DFT results

rev-vdW-DF2//r²SCAN+rVV10 gives the removal of one surface atom as SiCl4(g) on Si(111), with one H on each top Si atom, after replacing 7.8 H per nm² by Cl (1.15 nm² cell) (remark: not checked against measurements; an upper bound; its electronic state is in doubt) an energy cost of removal at the easiest site found, with any ligands abstracted from the surface of 6.02 eV.